First-principles data

Calculations on Pt incorporated on the Co sublattice in tetragonal FeCoNi [I4mm, tetragonal] (1 in 9) with GGA-PBEsol yield a substitution energy of -0.28 eV.